| Crystal | Space group | Case | Theory | Remark | Result |
|---|---|---|---|---|---|
| PbFCl-type zirconium oxysulfide | - | +0.75% (001) biaxial strain | GGA-PBEsol | - | calculated VBM–CBM gap 0.75 eV |
| Mo3ReS8 | Pmm2 | -4.5% biaxial strain in the (010) plane, other dimensions held | GGA-PBE | doubtful: the average over energy may be far from the value at the Fermi level itself, and can even change the other way | DOS near EF (about ±0.4 eV) 0.215 states/eV per atom |